Computed values

At the PBE level, As2In3Sb (Cmc2_1, #36) (remark: doubtful: it includes the strain energy of another functional's geometry) shows an alloy formation enthalpy from the P63mc parent compounds InSb and InAs of 7.777 meV/atom.